Computed values

crystal  space group  case  theory  formation energy from the elements [eV atom⁻¹]  experiment
GeB4O8  C2/c, #15  -  r2SCAN+rVV10  -2.37  -
Ru2ScB3  Cmcm, #63  -  PBE  -0.62  -
ZnSr2Sb2  Pmmn, #59  -  r2SCAN  -1.01  -
WFeN2  P6_3/mmc, #194  -  r2SCAN  -0.40  -
S2O7I3Cl3  P1, #1  -  PBE+D3  -0.71  -
FeP4  C222_1, #20  -  PBE  -0.40  -
Hg4SeF6  Fd-3m, #227  -  r2SCAN  -1.38  -
alpha-MnNaO2  C2/m, #12  -  r2SCANh  -2.08  -
Bi2PbO4Br2  Ccce, #68  -  r2SCAN+rVV10  -1.17  -
AuPtMgGd3  P3m1, #156  -  r2SCAN  -0.71  -
FeCd2O4  Pbam, #55  -  r2SCAN+U  -1.30  -
Cu7Pd9  Pm-3m, #221  -  r2SCAN  -0.09  -
perovskite MoCaO3  -  non-spin-polarized  r2SCAN  -2.57  MoCaO3 (Pnma): formation enthalpy = -299.4 kcal/mol, or -2.597 eV/atom (298 K)
P2S2Cl12  P3, #143  -  r2SCAN+D4  -0.58  -
SnSrK2I6  P2_1/c, #14  -  r2SCAN  -1.42  -
BeMnSi  Imm2, #44  -  r2SCAN  -0.14  -